First-principles data

HSE06 run on Cs₂Ag₂GeTe₄ (Ibam) finished: computed energy band gap = 1.47 eV